Calculated properties

When an O atom (bonded to 2 In, 1 Ga and 1 Zn; to 1 In, 1 Ga and 2 Zn without the defect; 2.00 Å from the defect) at an O vacancy holding one H (charge +1; as H on metal; the missing O was bonded to 1 In and 2 Zn; nearest metals Zn at 1.8 Å, In at 2.2 Å, Zn at 2.3 Å, In at 2.8 Å and Ga at 3.1 Å) in amorphous InGaZnO4 quenched at 270 K/ps is calculated with LAK on r2SCAN geometries (remark: such values missed their lab check; a learned potential made the glass; includes a lasting rearrangement of the glass), the nuclear quadrupole coupling constant C_Q of ¹⁷O is -2.40 MHz.